Simulation summary

1. YbIr in Pm-3m, (110) surface, 13.9 Å film: PET-OMat-S (machine-learned potential) specific surface energy 1.41 J m-2
2. Mo4Co3 in P6/mmm: SOGGA theoretical band gap E_g 0.00 eV
3. antiperovskite Sc3InN in Pm-3m, W substituting for In, 1 in 8: r2SCAN DOS near E_F (about ±0.4 eV) 0.443 states/eV per atom
4. Pb4CdTe2Se3 in Cm: PBEsol harmonic mean of the directional hole effective masses 0.199 m₀
5. IrRhCoAl3 in P4mm: r²SCAN+rVV10 ΔH_f -0.91 eV atom⁻¹
6. (100) YHf2Zr3N6 surface in C2/m, t_film = 20.6 Å: PBEsol specific surface energy 1.71 J m-2
7. (100) MgPdGa surface in I4mm, t_film = 4.9 Å: r2SCAN (remark: doubtful) DOS near E_F (about ±0.2 eV) 0.442 states/eV per atom
8. NaAlPb2O6 in R3: PBEsol (remark: doubtful) low-frequency dielectric constant 14.8
9. MnPd2O6 in P-31m, sheet, 2 layers: PBEsol+DMFT largest long-lived d-shell local moment in the paramagnetic state 2.938 μB, largest equal-time local magnetic moment of any d shell 3.137 μB
10. La2FePdO6 in R-3: r2SCAN (remark: not the ground state) net spin moment 0.40 μB per atom
11. Ca3PdZn8 in C2/m: MACE-MPA-0 (machine-learned potential) (remark: without LO-TO splitting) ω_max(Γ) 171 cm-1
12. TiNiCu2, (001) surface slab, thickness ≈ 10 Å, indexed as {001} in the underlying tetragonal cell, Ag substituted for the outermost Cu: TM workfunction 4.30 eV